Calculated properties

Ag3PdAuSn (P1, #1) by DFT-PBEsol -> formation energy -0.16 eV/atom
Zn4S3Se (I4/mmm) by DFT-HSE06 -> formation energy -0.61 eV/atom
Cd2Si2PSbAs2 (C2, #5) by DFT (LDA) (remark: doubtful: it includes the strain energy of another functional's geometry) -> formation energy -0.05 eV/atom
Hf3RuIn2 (P4/mmm, #123) by TM -> formation energy -0.38 eV/atom
Li2MgHgN2 (R3m, #160) by r2SCAN+rVV10 (remark: doubtful: it includes the strain energy of another functional's geometry) -> formation energy -0.28 eV/atom
KSrRhF6 (P312) by DFT-r2SCAN -> formation energy -2.87 eV/atom
Mg3Cd3S4Se2 (P4mm, #99) by BEEF-vdW -> formation energy -0.95 eV/atom
Cs2Ag2HfS4 (C222) by DFT-PBEsol -> formation energy -1.09 eV/atom
Y2ScAlS6 (R3) by TM -> formation energy -1.85 eV/atom
PdAu2In (P4/mmm, #123) by DFT-PBEsol -> formation energy -0.29 eV/atom
Mg3Cd2ZnTe6 (P-4m2, #115) by SCAN+rVV10 (remark: doubtful: it includes the strain energy of another functional's geometry) -> formation energy -0.69 eV/atom
LiMg2AlO4 (I-42m) by r2SCAN+D3(BJ)-ATM (remark: doubtful: it includes the strain energy of another functional's geometry) -> formation energy -2.91 eV/atom